First-principles data

## Cu24PdTi4Mo3Se32 (I-42m)
r2SCAN results
bulk modulus: 36 GPa

## beta-ZrSi (Cmcm)
r2SCAN results
bulk modulus: 150 GPa

## K2PtIn (R3m)
r2SCAN results
bulk modulus: 12 GPa

## Hf2NbC2 (C2/c)
r2SCAN results
bulk modulus: 196 GPa

## Cu3BS4 (I-42m)
r2SCAN results
bulk modulus: 103 GPa

## Y16InRu15O48 (P-1)
r2SCAN results
bulk modulus: 201 GPa

## La9Co2In3 (P-3m1)
r2SCAN results
bulk modulus: 38 GPa

## HfTaB3 (Cmcm)
r2SCAN results
bulk modulus: 277 GPa

## Y5Al2O2 (Imma)
r2SCAN results
bulk modulus: 74 GPa

## Ta27S50 (P1)
r2SCAN results
bulk modulus: 66 GPa

## Sr7Cu16CoO24 (P1)
r2SCAN+U results
bulk modulus: 97 GPa

## AuTa2S4 (Imm2)
r2SCAN results
bulk modulus: 74 GPa